Calculated properties

compound, space group, case, theory, remark, result
an extra F atom in amorphous Ta4N, -, "in one cell, at the most stable site, with nearby atoms Ta 2.04, Ta 2.35, Ta 2.40 Å away, without zero-point energy", RPBE on rescaled r2SCAN geometries, not checked against measurements; a learned potential made the glass, incorporation energy per atom at the most stable site (F2 gas reference) -2.85 eV
gaseous MoOF2, -, name: difluorooxomolybdenum, binary-encounter-Bethe (BEB) theory on Hartree-Fock orbitals with an ωB97M-V threshold, not checked against measurements, total ionisation cross section σ_ion for 12 eV electrons 0.0724 Å²
"initially bare Si(100), with buckled dimers (p(2×2)), after adsorbing 5.1 I per nm²", -, "reaction HI(g) → I(surface) + 1/2 H2(g), 1.18 nm² cell", HSE06//r2SCAN+rVV10, r2SCAN+rVV10 missed its lab check on metals, "coverage-averaged reaction energy, 0 → this coverage -1.68 eV"
a Si vacancy near the interface of SiO2 on the polar faces of 4H-SiC (model 3), -, "0.6 Å into the 4H-SiC from interface 1, the Si face, (0001), of 4H-SiC against SiO2, at a site bonded to 3 C + 1 O", HISS, one site in one model; a metastable level in HSE06; includes a wider rearrangement of the stack; the same calculation in HSE06 missed its lab check, defect level (-1/-2) above EV of 4H-SiC 2.46 eV
disilicon dinitride oxide, -, "primary knock-on silicon atom, sinoite structure, axes c < b < a, bonded to 3 N and 1 O, 200-atom cell at 0 K, kicked about 3° off [001], 12° from pointing at a bonded neighbour, on a line that passes 0.2 Å from the Si atom 4.8 Å ahead, one trajectory after a recoil of 22.6 eV", HSE06 on r2SCAN geometries, not checked against measurements, excess potential energy ΔE_pot over the pristine lattice at the trajectory's highest-energy snapshot 16.52 eV
OCH3-functionalized α-cristobalite SiO2(101) (4.9 groups/nm²), -, "surface C atom (bonded to 3 H, and to Cl of the adsorbate; 0.5 Å above the adsorbate-free surface's top heavy atom) beside reacted AlCl3 (split into AlCl2 (on O) and CH3Cl (with CH3 from the slab, with no bond to the surface)), coverage 0.61 per nm²", r2SCAN+rVV10, other products may be lower, C-H bond distance 1.09 angstrom; carbon–chlorine bond distance to the adsorbate 1.79 angstrom
solid Hg(C12H28NP2Se2)2 (C12H28NP2Se2 has SMILES CC(C)P(=[Se])(N=P([Se-])(C(C)C)C(C)C)C(C)C), -, "molecular crystal, space group P-1, 2 formula units per primitive cell", PBE0-D4//rev-vdW-DF2, the same calculation in rev-vdW-DF2 missed its lab check on differences between like compounds, static-lattice sublimation energy 191.6 kJ mol⁻¹; estimated sublimation enthalpy ΔH_sub at 298 K (static ΔE_sub − 2RT) 186.7 kJ mol⁻¹; D4 contribution to ΔE_sub (static) 206.7 kJ mol⁻¹
gas-phase DEA channel LaCl2(NiPr2) + e⁻ → LaCl2 + NiPr2⁻, -, -, PBE0-D3(BJ)//ωB97X-D3(BJ), not checked against measurements, 0 K thermochemical threshold energy 3.02 eV
magnesium monoxide, -, "Sn(Mg), charge +2", r2SCAN + T-matrix, not checked against measurements; the defect's scattering is probably a little low; a charged defect's resonance can depend on the cell's size, lowest phonon scattering resonance frequency (sharp or broad) from phase-shift analysis 5.3 THz
"H_i in the amorphous HfO2 plus amorphous SiO2 stack between TiN(001) electrodes, with an excess O areal density of 1.7 nm⁻²", -, "4.0 Å from the electrode's outer plane at interface 1 (with the amorphous HfO2), in the amorphous HfO2, 8.6×10¹³ per cm²", hybrid DFT (HSE06), one site in one model, Bader electrons gained by the electrode from the defect -0.44; minimum bond length at the H atom (H–Hf bond) 1.870 angstrom; net atomic charge of H from Bader analysis -0.52 e
monoclinic gallia, -, "Mg(Ga)–N(O) complex, charge +3, spin 1/2, on the O site with 3 Ga at a mean 1.91 Å and the Ga site with 6 O at a mean 2.00 Å, about C1 symmetry, nucleus: Ga with 6 O at 1.89 to 2.25 Å, 3.01 Å from the atom with the most spin", hybrid DFT (HSE06), the isotropic part lacks core polarization, Fermi contact term for ⁶⁹Ga 7.47 MHz; Ga-69 dipolar hyperfine constant A_dip (A∥ = A_iso + 2A_dip) 1.01 MHz
F-terminated Ge(110) with one F per top-layer Ge atom, -, "etch step (*Ge)(*GeF)GeF2 + H(g) → (*Ge)GeHF2 + *GeF• (H• breaking the Ge-Ge chain bond; once the site has reacted with 1 F2), 1.36 nm² cell", HSE06-D3(BJ)//r2SCAN+rVV10 with a CCSD(T) cluster correction, not checked against measurements, ΔE from the separated reactants to the product -1.41 eV
solid C3H12BN (SMILES [BH3-][NH2+]CCC), -, "molecular crystal, space group P21/c, 4 formula units per primitive cell", PBE0-D4//rev-vdW-DF2, the same calculation in rev-vdW-DF2 missed its lab check on differences between like compounds; melting and decomposition are ignored, decadic logarithm of the saturation pressure p_sat in Pa at 25 °C -0.6; decadic logarithm of the saturation pressure p_sat in Pa at 75 °C 1.6; decadic logarithm of the saturation pressure p_sat in Pa at 125 °C 3.2; decadic logarithm of the saturation pressure p_sat in Pa at 175 °C 4.4; temperature for a sublimation pressure of 1 Torr 363 K
H-decorated V_O near the interface of amorphous Al2O3 on ZnO(11-20), -, 0.5 Å into the amorphous Al2O3 from interface 1, HISS, one site in one model; shallow levels aren't counted; the passivant doesn't stay bonded at the defect; its depth differs with its charge, energetically favoured charge state with EF at the top of the ZnO valence band 3 e; equilibrium charge state with EF at the conduction band edge of ZnO 1 e
gas-phase dissociative electron attachment e⁻ + RhCp(CO)(thf) → RhCp(thf)⁻ (as loosely held pieces) + CO, -, thf: tetrahydrofuran, PBE0-D3(BJ)//ωB97X-D3(BJ), not checked against measurements; a ground state's spin is unsure, 0 K thermochemical threshold energy 2.08 eV
*AlHF2 → *AlHF + *F over Pt(111), -, -, RPBE//rev-vdW-DF2, this method puts whole depositions too far uphill, energy of reaction with all species adsorbed separately 1.15 eV
HCl-mediated Hf–O bond scission in the HfO2 model cluster HfF3-OHf(OH)3 in water, -, "3 further explicit waters, etchant at 1 mol/L, its parts already together, a path on which the metal first binds the new group", r2SCAN-D4/SMD//B3LYP-D4, "this method missed its lab check; includes the metal's uptake of water; the metal may hold too few waters; forms with a further bridge, which can be much lower, were left out", "G_rel of the reactant complex (RC) at 25 °C, with the infinitely separated reactants set to zero -121.3 kJ mol⁻¹; Gibbs free energy change at 25 °C from the separated reactants to transition state 1 (Hf-Cl bond-forming step) -86.3 kJ mol⁻¹; G_rel of the intermediate after coordination of a new non-water ligand to the metal and before bond cleavage (25 °C, reference: separated reactants) -141.8 kJ mol⁻¹; ΔG of TS2 vs. separated reactants (Hf–O cleavage, 25 °C) -81.6 kJ mol⁻¹; G_rel of the product complex (25 °C, reference: infinitely separated reactants) -103.5 kJ mol⁻¹"
non-crystalline In-Zn oxide of metal composition In:Zn = 5:1, -, "In atom (bonded to 5 O; 3.27 Å from the defect) at interstitial H (charge -1; as H on metal; nearest metals In at 1.9 Å, In at 1.9 Å, In at 3.1 Å, In at 3.3 Å and Zn at 3.4 Å)", HSE06 on r2SCAN geometries, "such values missed their lab check, which had only other elements; a learned potential made the glass; usually not the lowest form at this charge", C_Q (e²qQ/h) of ¹¹⁵In 207 MHz
ferroelectric o-phase (Pca21) ZrO2 (001) layer between two grounded W (110) contacts, -, "8 cation planes thick, bcc W strained to fit the film, abrupt single-domain model, polarization counted from cubic fluorite, with 1/2 N added for each outermost cation at its top interface", r2SCAN+rVV10, "not checked against measurements; such voltages were far off in lab checks, mostly with the wrong sign", internal bias voltage at zero displacement field (top minus bottom electron barrier height) -0.23 V
the gas-phase ligand exchange Ni(CH3)Cl + Al(CH3)3 → Ni(CH3)2 + Al(CH3)2Cl, -, -, r2SCAN-D4//ωB97X-D3(BJ), not checked against measurements, "enthalpy of the activated complex at 298 K relative to the separated-reactant asymptote (triplet route, elementary step 2 of 2) -40.5 kJ mol⁻¹"
"a rearranged form of fluorinated monoclinic HfO2(-111), with F, after adsorbing 1.5 HF per nm²", -, 1.31 nm² cell, r2SCAN+rVV10, "a rebuilt layer, which a real surface needn't reach", "initial-state mean Bader charge of the surface hafnium atoms that go on to bond 1 added F 2.78 e; mean atoms-in-molecules (AIM) Bader charge after the modification for surface Hf having 1 added F in its coordination shell 2.82 e; average intact back-bond distance to F and O prior to modification, for surface Hf subsequently coordinated by 1 added F 2.154 angstrom; bond distance averaged over the intact back bonds from surface Hf carrying 1 added F to its F and O neighbors, after modification 2.175 angstrom"
amorphous GeO2, -, "reaction Ge-O + NH3 → Ge-NH2 + H-O of one molecule with one Ge-O bond, at one 1.76 Å bond picked as typical, with the attacked Ge bonded to O at 1.74, O at 1.75, O at 1.76 and O at 1.77 Å, and the leaving O to 2 Ge at an angle of 126° to the bond", r2SCAN on r2SCAN+rVV10 geometries, not checked against measurements; a learned potential made the glass; other bonds change too, insertion energy of the intact molecule from the gas phase to a site beside the bond in the empty glass -0.82 eV
amorphous Ru30Al45C25 (a-Ru30Al45C25), -, melt-quenched, DFT-PBEsol, some light atoms bonded to each other; not fully relaxed; a learned potential made the glass, mass-to-volume ratio m/V 5.89 g/cm³
amorphous oxide with a metal composition of In:Ga:Zn = 2:1:2, -, "O atom (bonded to 3 In at 2.07 to 2.12 Å), defect-free, quenched sample 6", DFT (r2SCAN), such values missed their lab check; a learned potential made the glass, NQCC C_Q for ¹⁷O 4.99 MHz; EFG asymmetry parameter η 0.13
reaction AlCl3* → AlCl2* + Cl* on Al-terminated θ-CuAl2(001) precovered with 2.2 dmap per nm², -, "1.83 nm² cell, dmap: 1-dimethylamino-2-propoxide", r2SCAN+rVV10//rev-vdW-DF2, "the same calculation in rev-vdW-DF2 missed its lab check on clean surfaces' barriers; the layer rearranges into a higher form than its reference, and a lower one may exist; the clean surface's cell may differ in width", "change in transition-state energy from the clean surface, with both energies relative to the gas -0.16 eV"
non-crystalline In-Zn oxide of metal composition In:Zn = 2:1, -, "96 O atoms, defect-free, quenched sample 4", DFT (r2SCAN), not checked against measurements; a learned potential made the glass, std dev of initial-state ΔBE(O 1s) over atomic sites 0.29 eV; most negative O 1s core-level binding-energy shift from the average (initial-state approximation) -0.79 eV; highest initial-state O 1s core-level shift (CLS) with respect to the atoms' mean binding energy 0.60 eV
gas-phase ion-pair formation e⁻ + MnCp2 → MnCp⁺ + Cp⁻ + e⁻, -, -, CCSD(T)//ωB97X-D3(BJ), not checked against measurements; some of this molecule's thresholds have a large triples correction; a ground state's spin is unsure, 0 K thermochemical threshold energy 8.03 eV
molybdenum monophosphide, P-6m2, Os(Mo), RPBE on r2SCAN geometries, not checked against measurements, dissolution energy of Os with elemental bulk Os and Mo as reference states 1.49 eV
oxygen vacancy with added NH near the interface of orthorhombic HfO2(100) on amorphous SiO2, -, 0.3 Å into the orthorhombic HfO2 from interface 1, hybrid DFT (HSE06), one site in one model; a nearby site is lower; a lower state of another sort isn't counted; includes a wider rearrangement of the stack; its depth differs with its charge; not checked against measurements, "dissociation energy into the defect plus a free NH radical (positive if bound), charge +2 conserved 1.83 eV"
4H-carborundum, P63mc, "Cl(C), 4H polytype, hexagonal (h) C site, neutral, 1 unpaired electron", DFT (r2SCAN), -, Cl–Si interatomic distance (2 closest Si neighbours) 2.20 angstrom; Cl–Si stretching force constant for the 2 nearest Si neighbors 4.0 eV/Å²; interatomic distance r(Cl–Si) to the 3rd closest Si atom 2.51 angstrom; Cl–Si bond-stretching force constant k (3rd closest Si atom) 1.0 eV/Å²; Cl–Si distance (4th nearest Si atom) 2.61 angstrom; Cl–Si stretching force constant for the 4th nearest Si atom 0.8 eV/Å²
cubic boron nitride, -, "H(i), charge 0, C3v symmetry", PBEsol at r2SCAN's lattice, -, "length of the H–N bond at the defect center in a supercell of 96 lattice sites with single-k-point sampling 1.048 angstrom; hydrogen–nitrogen contact distance to the closest acceptor in front of the defect's H (supercell of 96 sites, single-k-point sampling) 2.051 angstrom"
amorphous oxide with a metal composition of In:Ga:Zn = 1:1:4, -, "O atom (bonded to 2 Ga and 2 Zn; to 2 Ga and 1 Zn without the defect; 3.35 Å from the defect) at interstitial H (charge -1; as a hydroxyl; nearest metals Zn at 2.3 Å, Zn at 2.5 Å, Zn at 2.5 Å, Zn at 2.6 Å and Ga at 2.9 Å)", DFT (r2SCAN), "such values missed their lab check; a learned potential made the glass; it may ionize in a larger cell; metals trap two of the electrons, and in HSE06 such forms are almost never as stable as charge +1; includes a lasting rearrangement of the glass", NQCC C_Q for ¹⁷O 4.55 MHz; EFG asymmetry parameter η 0.57